DFT results

compound	space group	case	observed	functional	result
WTiO4 (100)	Pmn21, orthorhombic	film 8.5 angstroms in thickness	-	r2SCAN	γ_surf 1.36 J/m²
Au	Fm-3m	(001) surface, 12.2 Å film	work function 5.47 eV (fcc, single crystal, (001) face)	PBE	work function 5.17 eV